First-principles data

Nb2MoCo in P4/mmm, tetragonal by r2SCAN -> Mo quadrupolar coupling magnitude 2.63 MHz, frequency of the uppermost Mo NQR line 0.789 MHz, Co-site Vzz 1.78 ×10²¹ V/m², asymmetry parameter of the electric field gradient at Co 0.00, Co quadrupolar coupling magnitude 18.1 MHz, frequency of the uppermost Co NQR line 3.88 MHz